- buckled-dimer Si0.5Ge0.5(100)p(2×2) surface without adsorbates, I atom (in H2ISi; bonded to Si, and to Si of the surface) of reacted SiH2I2 (split into H2ISi (on Ge and Si) and I (on Si)), coverage 0.82 per nm²: r²SCAN ΔSCF on r²SCAN+rVV10 geometries (remark: not checked against measurements; one random arrangement of the alloy; other products may be lower) I 3d5/2 core-level shift with respect to Si-bound I in gaseous SiH2I2 -0.93 eV, initial-state contribution to the I 3d5/2 core-level shift relative to I bonded to Si in gas-phase SiH2I2 1.36 eV, I 3d5/2 final-state shift (screening part only) vs. Si-bonded I in SiH2I2(g) -2.29 eV
- amorphous Al2O3 surface at a coverage of 7.2 OH per nm², I atom (bonded to Hf; one of 3 alike) of intact adsorbed HfI4, coverage 0.90 per nm²: HSE06 ΔSCF on r²SCAN+rVV10 geometries (remark: not checked against measurements; one small patch, and a learned potential made the glass; the surface is metastable, as it has a lower form; a bond of the surface opens) I 3d5/2 core-level shift with respect to Hf-bound I in gaseous HfI4 -3.01 eV
- (2×2)-O/Ru(0001) (0.25 ML, hcp hollow), I atom (bonded to Hf, and to 3 Ru of the surface; one of 2 alike) of intact adsorbed HfI4, coverage 0.99 per nm²: PBEsol ΔSCF on r²SCAN+rVV10 geometries (remark: not checked against measurements; partly dissociated, with a bond stretched by over 18%; a bond of the surface opens) I 3d5/2 binding energy plus the adsorbate-free surface's work function minus the 3d5/2 binding energy of I bonded to Hf in gaseous HfI4 -0.93 eV
- amorphous HfO2 surface at a coverage of 6.7 OH per nm², I atom (bonded to C, and to Hf of the surface) of intact adsorbed EtI, coverage 0.84 per nm²: r²SCAN ΔSCF on r²SCAN+rVV10 geometries (remark: not checked against measurements; one small patch, and a learned potential made the glass) core-level I 3d5/2 binding-energy shift (relative to I bonded to C in gaseous EtI) -0.95 eV, initial-state part of the I 3d5/2 shift (relative to I bonded to C in gaseous EtI) 0.39 eV, final-state (screening) part of the I 3d5/2 shift (relative to I bonded to C in gaseous EtI) -1.34 eV
- Ir(111), with a quarter layer of O in fcc hollows (2×2), I atom (bonded to Si) of intact adsorbed SiH2I2, coverage 0.98 per nm²: PBEsol ΔSCF on r²SCAN+rVV10 geometries (remark: not checked against measurements; at best metastable, as a reacted form is lower; a charge-transfer final state, so the main line may lie higher) I 3d5/2 binding energy plus the adsorbate-free surface's work function minus the 3d5/2 binding energy of I bonded to Si in gaseous SiH2I2 -2.41 eV
- adsorbate-free W(110), I atom (bonded to Hf, and to W of the surface; one of 2 alike) of intact adsorbed HfI4, coverage 0.88 per nm²: r²SCAN ΔSCF on r²SCAN+rVV10 geometries (remark: not checked against measurements; partly dissociated, with a bond stretched by over 18%) I 3d5/2 binding energy plus the adsorbate-free surface's work function minus the 3d5/2 binding energy of I bonded to Hf in gaseous HfI4 -1.42 eV, I 3d5/2 initial-state shift vs. Hf-bound I in HfI4(g), adsorbate-free surface work function added 0.86 eV, core-hole screening part of the I 3d5/2 CLS relative to I bonded to Hf in an isolated HfI4 molecule, with the pre-adsorption surface work function added to the binding energy -2.28 eV
- bare RuAl(110), I atom (bonded to Si, and to 2 Ru and Al of the surface; one of 2 alike) of intact adsorbed SiI4, coverage 1.00 per nm²: PBEsol ΔSCF on r²SCAN+rVV10 geometries (remark: not checked against measurements; at best metastable, as a reacted form is lower) I 3d5/2 binding energy plus the adsorbate-free surface's work function minus the 3d5/2 binding energy of I bonded to Si in gaseous SiI4 -1.81 eV
- pristine (010) facet of Pnma NiSi (smallest lattice constant b), I atom (bonded to 2 Ni of the surface) of reacted SiH2I2 (split into SiH2 (on Ni and Si), I (on Ni) and I (on Si)), coverage 0.89 per nm²: RPBE ΔSCF on r²SCAN+rVV10 geometries (remark: not checked against measurements; the thin slab distorts; the surface is metastable, as it has a lower form; other products may be lower) I 3d5/2 binding energy plus the adsorbate-free surface's work function minus the 3d5/2 binding energy of I bonded to Si in gaseous SiH2I2 -2.72 eV
- bare Rh(111), I atom (bonded to 3 Rh of the surface; one of 2 alike) of reacted SiH2I2 (split into SiH (on Rh), H (on Rh) and 2 × I (on Rh)), coverage 1.01 per nm²: r²SCAN ΔSCF on r²SCAN+rVV10 geometries (remark: not checked against measurements; other products may be lower) I 3d5/2 binding energy plus the adsorbate-free surface's work function minus the 3d5/2 binding energy of I bonded to Si in gaseous SiH2I2 -1.79 eV, I 3d5/2 initial-state shift vs. Si-bound I in SiH2I2(g), adsorbate-free surface work function added 1.40 eV, core-hole screening part of the I 3d5/2 CLS relative to I bonded to Si in an isolated SiH2I2 molecule, with the pre-adsorption surface work function added to the binding energy -3.19 eV
- (101)-oriented α-cristobalite SiO2 with a single-silanol surface concentration of 4.9 × 10¹⁴ cm⁻², I atom (bonded to Ti; one of 4 alike) of intact adsorbed TiI4, coverage 0.61 per nm²: PBEsol ΔSCF on r²SCAN+rVV10 geometries (remark: not checked against measurements) core-level I 3d5/2 binding-energy shift (relative to I bonded to Ti in gaseous titanium tetraiodide) -1.04 eV